[PBEsol] Bi₃O₁₂Sb₃W (space group #146): mean electron mass = 0.88 electron masses
[TASK] LiHfPtIn (space group F-43m): mean electron mass = 1.11 electron masses
[r²SCAN+D4] BaSr4O5 (space group C2/m) (remark: doubtful): mean electron mass = 0.53 electron masses
[r2SCAN] sodium lithium tantalum oxide (NaLi₂TaO₄) (space group #12) (remark: doubtful): mean electron mass = 1.09 electron masses
[optB86b-vdW] AlAs₄GaMgSn (space group #82): mean electron mass = 0.05 electron masses
[WC] Mg4ZnCdSe6 (space group C2/m) (remark: doubtful): mean electron mass = 0.24 electron masses
[PBEsol] NaLiCo2O4 (space group R-3m), 1 + 1 superlattice: mean electron mass = 1.26 electron masses
[PBEsol] lead mercury sulfide (Pb₄HgS₅) (space group #166) (remark: doubtful): mean electron mass = 0.17 electron masses
[LDA (VWN)] MgVI4 (space group R-3m) (remark: doubtful): mean electron mass = 1.62 electron masses
[LDA] scandium gallium aluminum nitride (Sc₂Ga₃AlN₆) (space group #65): mean electron mass = 0.26 electron masses
[HLE17] NaCaAt3 (space group P63/mmc): mean electron mass = 0.39 electron masses
[r²SCAN+D4] magnesium cadmium zinc telluride (MgCdZn₂Te₄) (space group #111): mean electron mass = 0.13 electron masses
[MS-B86bl] lithium zinc arsenide (LiZnAs) (space group #186): mean electron mass = 0.06 electron masses
[LDA] Hg3GeSe4 (space group C2): mean electron mass = 0.38 electron masses
[r²SCAN+SOC] HMgPRa (space group #156): mean electron mass = 0.38 electron masses
[HSE06] Na3Li2InO4 (space group C2): mean electron mass = 0.44 electron masses
[PBEsol] scandium indium aluminum nitride (Sc₃In₂AlN₆) (space group #164): mean electron mass = 0.58 electron masses
[TASK] indium gallium aluminum phosphide (In₄GaAl₃P₈) (space group #115): mean electron mass = 0.31 electron masses
[PBEsol] Bi4Se3O4 (space group Amm2): mean electron mass = 0.37 electron masses
[PBEsol] BaCa2O3 (space group Immm): mean electron mass = 0.59 electron masses
[HSE06] MgNb2O6 (space group C2/m) (remark: doubtful): mean electron mass = 1.59 electron masses
[mBEEF] P₂Se (space group #11): mean electron mass = 0.25 electron masses
[r2SCAN] potassium lutetium fluoride (KLu₂F₇) (space group #65): mean electron mass = 0.58 electron masses
[r2SCAN] strontium titanium tin oxide (Sr₂Ti₂SnO₈) (space group #12) (remark: doubtful): mean electron mass = 2.46 electron masses
[vdW-DF3-opt2] tin silicide (Sn₃Si₅) (space group #121) (remark: doubtful): mean electron mass = 0.26 electron masses
[PBEsol] Cu₂HgS₂Se₂Si (space group #42): mean electron mass = 0.10 electron masses
[rMS-RPBEl] barium zinc sulfide (BaZnS₂) (space group #166): mean electron mass = 0.44 electron masses
[PBEsol] MnPtH6 (space group R-3) (remark: doubtful: the gap is so narrow that the bands may be inverted): mean electron mass = 0.81 electron masses
[rSCAN] LiGaS2 (space group I-42d): mean electron mass = 0.37 electron masses
[PBEsol] Ga₂PbS₂Se₂ (space group #66): mean electron mass = 0.34 electron masses
[TM] HfPt₂S₅Se (space group #156): mean electron mass = 0.48 electron masses
[rMGGAC] CsIO₆Sr₂ (space group #148): mean electron mass = 0.60 electron masses